4H-zinc(II) sulfide (space group P63mc), neutral sulfur-site vacancy (site 2 of 2), 32 atoms/cell by PBEsol => mean outward relaxation of the nearest neighbours around the defect -0.173 Å, displacement d_max of the most displaced host atom 0.624 Å
ordered Sc0.5Al0.5N (space group P3m1), neutral nitrogen-site vacancy (next to 3 Al and 1 Sc), 36 atoms/cell by PBEsol => mean outward relaxation of the nearest neighbours around the defect 0.037 Å, displacement d_max of the most displaced host atom 0.124 Å
YAg4In (space group F-43m), neutral In-on-Ag antisite, 24-atom cell by LDA => mean outward relaxation of the nearest neighbours around the defect 0.006 Å, displacement d_max of the most displaced host atom 0.085 Å
MoTaN2 (space group P-3m1), neutral nitrogen-site vacancy, 36 atoms/cell by PBEsol => mean outward relaxation of the nearest neighbours around the defect 0.016 Å, displacement d_max of the most displaced host atom 0.020 Å
WVS4 (space group P-6m2), neutral S vacancy (next to 3 V), 24-atom cell by PBE+D3(BJ) => mean outward relaxation of the nearest neighbours around the defect 0.187 Å, displacement d_max of the most displaced host atom 0.516 Å
ordered Ge0.5Si0.5O2 (space group P-421m), neutral silicon-site vacancy, 24 atoms/cell by PBE => mean outward relaxation of the nearest neighbours around the defect 0.116 Å, displacement d_max of the most displaced host atom 0.154 Å
ordered SnS1.5Se0.5 (space group P3m1), neutral sulfur-site vacancy (site 5 of 6), 36 atoms/cell by PBE+D3(BJ) => mean outward relaxation of the nearest neighbours around the defect 0.037 Å, displacement d_max of the most displaced host atom 0.653 Å
ordered Sn0.0625Ge0.9375 (space group P3m1), neutral germanium-site vacancy (site 4 of 15), 48 atoms/cell by PBEsol => mean outward relaxation of the nearest neighbours around the defect -0.428 Å, displacement d_max of the most displaced host atom 0.480 Å
Ge2Si (space group C2/m), neutral Ge-on-Si antisite (next to 2 Ge and 2 Si), 36-atom cell by PBEsol => mean outward relaxation of the nearest neighbours around the defect 0.040 Å, displacement d_max of the most displaced host atom 0.041 Å
Zn6CdO7 (space group C2/m), neutral oxygen-site vacancy (site 2 of 4), 42 atoms/cell by PBE => mean outward relaxation of the nearest neighbours around the defect -0.055 Å, displacement d_max of the most displaced host atom 0.602 Å
Al2GaAsSb2 (space group Cm), neutral antisite antimony on the arsenic sublattice, 30 atoms/cell by r2SCAN => mean outward relaxation of the nearest neighbours around the defect 0.146 Å, displacement d_max of the most displaced host atom 0.154 Å
delta-molybdenum mononitride (space group P63mc), neutral molybdenum-site vacancy (site 2 of 2), 32 atoms/cell by PBE => mean outward relaxation of the nearest neighbours around the defect 0.003 Å, displacement d_max of the most displaced host atom 0.130 Å